a rearranged form of bare monoclinic HfO2(001), after adsorbing 2.8 HCl per nm², 1.05 nm² cell | r2SCAN+rVV10 | change in vacuum level on surface modification, aligned to the potential in the slab interior: 0.09 eV
Si(100)-(2×1):H (one H on each dimer atom) with 3.4 H per nm² replaced by I, 1.18 nm² slab cell | HSE06//r2SCAN+rVV10 (remark: r2SCAN+rVV10 missed its lab check on level shifts) | change in vacuum level on surface modification, aligned to the potential in the slab interior: 0.57 eV